crystal	case	method	remark	in-plane IR intensity per cell (x + y) [km/mol]
α-cristobalite SiO₂(101) with a single-silanol density of 4.9 nm⁻²	band of the bend of OH bonded to In (mixed with the torsion of OH bonded to Si; the higher in wavenumber of 2 such; one mode per cell) at the reacting site after the step In-O-H* + HfCl4 → In-O-HfCl3* + HCl (earlier: InMe3 binds at O-H and loses Me as CH4, then H2O replaces the grafted group's Me with OH, releasing CH4 (twice)), A_cell = 1.6 nm²	GGA-PBEsol	not checked against measurements; another conformer than in r2SCAN+rVV10; the product may have lower forms; rough, from few k-points	180